Calculated properties

In<sub>8</sub>N<sub>3</sub>P<sub>2</sub>As<sub>3</sub> (Pm, No. 6), neutral phosphorus vacancy (site 2 of 2), 32-atom cell by HISS -> calculated HOMO-LUMO gap 0.000 eV